{"formula": "orthorhombic AuKNaP", "sg": "Ama2, #40", "xc": "DFT-PBEsol", "formation energy [eV/atom]": -0.44}
{"formula": "HgCd6SeTe6", "sg": "R3m", "xc": "PET-OMat-S+D3(BJ) (machine-learned potential)", "formation energy [eV/atom]": -0.32}
{"formula": "Hf2Ta2C3", "sg": "I4/mmm", "xc": "DFT-r2SCAN", "formation energy [eV/atom]": -0.78}
{"formula": "rhombohedral AlZn3ScO6", "sg": "R3m, #160", "xc": "DFT (LDA)", "remark": "doubtful: it includes the strain energy of another functional's geometry", "formation energy [eV/atom]": -2.61}
{"formula": "Ti4InN2S", "sg": "P-6m2", "xc": "r²SCAN+rVV10", "formation energy [eV/atom]": -1.56}
{"formula": "orthorhombic platinum digermanide", "sg": "Pnnm, #58", "xc": "DFT (LDA)", "formation energy [eV/atom]": -0.39}
{"formula": "trigonal ZnCd2S2Te", "sg": "P3m1, #156", "xc": "r²SCAN+D3(BJ)", "formation energy [eV/atom]": -0.67}
{"formula": "rhombohedral IrV2C", "sg": "R3m, #160", "xc": "r²SCAN-L", "formation energy [eV/atom]": -0.59}
{"formula": "orthorhombic ordered Ge0.5Si0.5O2", "sg": "P222_1, #17", "xc": "MS1", "formation energy [eV/atom]": -2.30}
{"formula": "orthorhombic B5As2Sb3", "sg": "Imm2, #44", "xc": "DFT (LDA)", "formation energy [eV/atom]": 0.25}
{"formula": "trigonal ordered Hf1.5Zr0.5S", "sg": "P-3m1, #164", "xc": "DFT-r2SCAN", "formation energy [eV/atom]": -1.18}
{"formula": "HfV3C4", "sg": "Pm-3m", "xc": "DFT-HSE06", "formation energy [eV/atom]": -0.51}
{"formula": "PdNi2AgSn2", "sg": "Cmmm", "xc": "DFT-HSE06", "formation energy [eV/atom]": -0.19}
{"formula": "orthorhombic InPS3", "sg": "Immm, #71", "xc": "DFT-PBEsol", "formation energy [eV/atom]": -0.27}
{"formula": "rhombohedral PbSrSe2", "sg": "R-3m, #166", "xc": "optB88-vdW", "formation energy [eV/atom]": -1.50}
{"formula": "monoclinic PbCaK2O4", "sg": "P2/m, #10", "xc": "DFT-r2SCAN", "formation energy [eV/atom]": -1.87}